First-principles data

Task: estimate the r2SCAN-L result for Co3CuO (Pm-3m, cubic).
Answer: density of states within about 0.4 eV of the Fermi level 1.067 states/eV per atom, spin polarisation near the Fermi level -86.20 % and largest spin moment on one atom 1.336 μB

Q: What does r2SCAN meta-GGA give for a S dopant on an O site in Ba4In2O (P21/m, monoclinic) (1 in every 4 substituted)?
A: The mean distance from the doped site to its 4 nearest neighbours is 3.032 Å and the change in volume per atom is 1.816 %.

Q: What does r2SCAN meta-GGA give for a neutral Ga vacancy (14-fold site) in RuRh2Ga3 (P4/mmm) (24-atom cell)?
A: The density of states within about 0.4 eV of the Fermi level is 0.476 states/eV per atom.

Q: What does HISS give for the (110) surface of CdSn3Te4 (P4/mmm) (9.3 Å film)?
A: The ionization energy is 4.6 eV.

Q: What does r2SCAN meta-GGA give for a neutral Pt-on-Mg antisite in Mg2Pt3Ga2 (R-3m) (28-atom cell)?
A: The density of states within about 0.4 eV of the Fermi level is 0.296 states/eV per atom.

Task: estimate the DFT-LDA result for a Cd dopant on an Al site (site 1 of 2) in Sc4Al3N7 (C2/m, monoclinic) (1 in every 9 substituted).
Answer: calculated widest gap near the Fermi level 0.819 eV and calculated gap between filled and empty levels 0.000 eV

Q: What does PET-OMat-S (machine-learned potential) give for Mn3Co2Pt3Ni4 (P4mm, tetragonal)?
A: The shear modulus (Hill average) is 87.56 GPa, the Young's modulus (Hill average) is 217.9 GPa, the elastic constant C11 is 235.2 GPa, the elastic constant C12 is 117.9 GPa, the elastic constant C13 is 103.9 GPa and the elastic constant C33 is 175.6 GPa.

Task: estimate the DFT (PBEsol) result for InGaSe2Te2 (P1).
Answer: hole mass (harmonic mean over directions) 0.261 m_e

Q: What does HSE06 hybrid DFT give for the (100) face of SrRuZnP (P4/nmm, tetragonal) (11.8 Å slab)?
A: The work function is 3.5 eV.

Q: What does HSE06 hybrid DFT give for the (10-10) face of Zr3Pt2PdZn3 (P-62m, hexagonal) (12.4 Å slab)?
A: The calculated band gap is 0.0 eV.

Task: estimate the r2SCAN+SOC result for HfTi2C3 (I4/mmm, tetragonal) (remark: doubtful: it includes the strain energy of another functional's geometry).
Answer: formation energy -1.0 eV/atom

Q: What does SOGGA11 give for Mg3Zr4 (I4/mmm, tetragonal)?
A: The volume is 24 Å³/atom.